First-principles data

We ran LAK ΔSCF on r2SCAN geometries on a Hf atom (bonded to 3 O at 1.99 to 2.12 Å and 2 Ti at 2.87 to 3.12 Å; 2.5 Å into the monoclinic HfO2(001) from the electrode's outer plane) in a stack of monoclinic HfO2(001) between TiN(111) electrodes (remark: atoms' shifts narrowly missed their lab check; one small model of the interface; the oxide's binding energies are probably too high) and found that its Hf 4f core-level shift relative to the free HfF₄ molecule (solid BE from EF, molecular BE from E_vac) is -9.43 eV.